Q: What does ωB97M-V//ωB97X-D3(BJ) give for the gas-phase conversion of SnCl4 to Sn(CH3S)Cl3 via protonolysis by CH3SH with release of HCl (remark: this method missed its lab check on activation energies)?
A: The ΔH‡ (298 K, singlet path, vs. separated reactants) is 54.8 kJ mol⁻¹.

Q: What does PBEsol ΔSCF on r2SCAN+rVV10 geometries give for a Si atom (in C4H13N2Si; bonded to H and 2 N, and to N of the surface) of the adsorbed product of the step N-SiH2(NEt2)* + NH2 → N-SiH(NH2)(NEt2)* + H (earlier: SiH2(NEt2)2 binds at N-H and loses NEt2 as HNEt2) on NH2/NH-terminated β-Si3N4(0001) with 6.0 NH2 nm⁻² and 6.0 NH nm⁻² (at a coverage of 0.67/nm²) (remark: its lab check passed, but had no case like this; the product may have lower forms)?
A: The binding energy E_b of the silicon 2p3/2 level with respect to the vacuum level of the surface without adsorbates (calibrated to one measured line) is 105.00 eV and the Si 2p3/2 relative binding energy (substrate line set to zero) is 0.45 eV.

Q: What does BEEF-vdW on rescaled rev-vdW-DF2 geometries give for interstitial O in the subsurface region of the Si/Ti-terminated C54 TiSi2(131) surface (axes a < b < c, the most weakly bound atom of an adsorbed layer of 5.4 O atoms/nm² (4 per cell), with the others left on the surface, most stable site up to 2.15 Å deep) (remark: the same calculation in rev-vdW-DF2 missed its lab check on pure metals; metastable, as a structure with another adatom moved lies lower)?
A: The energy difference ΔE with respect to O at the surface adsorption site is 1.84 eV.

Task: estimate the rev-vdW-DF2 result for the band of the symmetric Zr-O stretch of OH bonded to Hf and two Zr (one mode per cell) at the reacting site after the step O-H* + HfCl4 → O-HfCl3* + HCl on hydroxylated m-ZrO2(001) (7.5 μ-OH per nm²) (cell area 1.1 nm²) (remark: not checked against measurements; the product may have lower forms; less sure, as it couples to atoms that were held).
Answer: IR intensity per cell with the field normal to the surface 11 km/mol

Q: What does harmonic transition-state theory on rev-vdW-DF2 give for MoOCl4* → MoCl4* + O* on Mo(110) precovered with 14.3 Zn/nm² (surface cell area 1.12 nm²) (remark: this method missed its lab check on clean surfaces' barriers; only an estimate, as no saddle converged; may be too fast, as any rise to the separated fragments isn't counted)?
A: The log₁₀ of the forward rate constant k_f (s⁻¹) at 200 °C is -4.3, the log₁₀ of the forward rate constant k_f (s⁻¹) at 300 °C is -1.3, the log₁₀ of the forward rate constant k_f (s⁻¹) at 400 °C is 0.8 and the log₁₀ of the surface reaction probability per collision from the gas phase at 300 °C is 0.0.

Q: What does rev-vdW-DF2 give for the band of the torsion of OH bonded to Hf (one mode per cell) at the reacting site after the step O-Hf(NEtMe)(OH)2* + H2O → O-Hf(OH)3* + HNEtMe (earlier: Hf(NEtMe)4 binds at O-H and loses NEtMe as HNEtMe, then H2O replaces the grafted group's NEtMe with OH, releasing HNEtMe (twice)) on α-cristobalite SiO2(101) with 4.9 single silanols per nm² (1.6 nm² cell) (remark: not checked against measurements; the product may have lower forms; less sure, as it couples to atoms that were held)?
A: The IR intensity per cell with the field normal to the surface is 20 km/mol.

Q: What does LAK on r2SCAN geometries give for an O atom (bonded to 4 Zn; 3.32 Å from the defect) at an O vacancy holding one H (charge +1; as H on metal; the missing O was bonded to 4 Zn; nearest metals Zn at 1.9 Å, Zn at 1.9 Å, Zn at 2.1 Å, Zn at 2.6 Å and Zn at 3.2 Å) in amorphous indium zinc oxide with an atomic In:Zn ratio of 1:5 (remark: such values missed their lab check; a learned potential made the glass)?
A: The ¹⁷O quadrupole coupling constant (C_Q) is -2.49 MHz.

Task: estimate the rev-vdW-DF2 result for an ordered monolayer of the phosphonic acid C11H25O3P (R-PO(OH)2 → RPO3H* + ½ H2, R = undecyl) on clean aluminum (111) surface (coverage 3.63 molecules nm⁻², 1 per surface cell) (remark: this kind of calculation missed its lab check; such tilts were far too large).
Answer: chain tilt angle from the surface normal 49 degrees

Task: estimate the PBEsol on rescaled r2SCAN geometries (VASP) result for Pb replacing Au at the coherent twin interface with (111) twin plane in gold (#225) (referenced to the corresponding site in the bulk crystal) (remark: not checked against measurements).
Answer: relative energy of the site with local hexagonal stacking at a distance of 0.0 Å from the middle of the fault -0.075 eV and site energy at 2.4 Å from the fault center (cubic stacking) -0.050 eV

Q: What does HSE06 give for a defect pair of a substitutional Au atom and a substitutional Se atom (Au_Si–Se_Si) in diamond cubic silicon (#227) (charge +1, spin 1, about C3v symmetry, nucleus: Si with 3 Si at 2.33 to 2.34 Å and 1 Au at 2.40 Å, 2.4 Å from the atom with the most spin, mean of 3 alike) (remark: the ground state is unsure)?
A: The N↑ − N↓ in the atom's Voronoi cell is 0.264 electrons, the integrated s spin density inside the atomic PAW sphere is 0.012 electrons, the p-orbital spin population in the atom's PAW sphere is 0.096 electrons and the d-projected spin magnetization within the atom's PAW sphere is 0.004 electrons.

Q: What does PBEsol give for grain-boundary diffusion of Mn in the fcc Cu Σ5 (001) twist boundary (remark: the same calculation in r2SCAN missed its lab check)?
A: The diffusion activation energy along [310], including any defect formation is 1.01 eV.

Task: estimate the r2SCAN on HSE06 geometries result for a vanadium atom occupying a Hf lattice site in hafnon (hafnium silicate) (charge -2, spin 3/2, about C2v symmetry, nucleus: O with 1 Si at 1.59 Å and 1 Hf at 2.00 Å, 2.74 Å from the atom with the most spin, mean of 2 alike) (remark: in a test radical the isotropic part was over 25% off the all-electron value).
Answer: isotropic hyperfine interaction with the oxygen-17 nucleus -6.74 MHz and ¹⁷O dipolar hyperfine coupling T (A∥ = a_iso + 2T) -0.99 MHz

Q: What does RPBE-D3//r2SCAN+rVV10 give for C2H6 on fluorinated cubic bixbyite Y2O3(111) with F_br at 3.1 nm⁻² (molecular adsorption, coverage 0.52 nm⁻²) (remark: not checked against measurements)?
A: The binding energy to the surface (negative if bound) is -0.43 eV.

Task: estimate the r2SCAN+rVV10 on rescaled r2SCAN geometries result for C migration by the interstitial mechanism in V2N (P-31m) (on the way C takes a site of N and pushes that atom out) (remark: not checked against measurements; the lowest interstitial has a host atom off its site, which may take a high barrier to reach; in the undisturbed crystal it would dissolve less, bind to vacancies more strongly and perhaps move faster).
Answer: 3D migration energy barrier E_m without zero-point correction 2.73 eV and migration energy E_m for three-dimensional diffusion including r2SCAN ZPE 2.70 eV

Task: estimate the HSE06 result for N-on-O substitutional defect near the amorphous SiO2/amorphous InGaZnO4 heterointerface (1.3 Å into the amorphous InGaZnO4 from interface 1, at a site bonded to 1 Ga + 2 In, Fermi level at the VBM of amorphous InGaZnO4, against N2 molecules and O2 molecules) (remark: one site in one model; includes a wider rearrangement of the stack; an unsure charge correction; not checked against measurements).
Answer: formation energy, charge state +4 -3.16 eV

Q: What does PBEsol give for 8-formula-unit perovskite CaTiO3 supercell with 1 La_Ca and 1 K_Ca (lowest arrangement found, stress-free, space group R3, pseudocubic axes a ≤ b ≤ c) (remark: not checked against measurements; the perovskite cell's tilts and polarity may come from its cation order; includes local shifts around the defects)?
A: The avg. Ti polar shift ∥ a is 0.084 Å, the average polar shift of Ti in the b direction is 0.084 Å and the average Ti polar off-centering along c is 0.084 Å.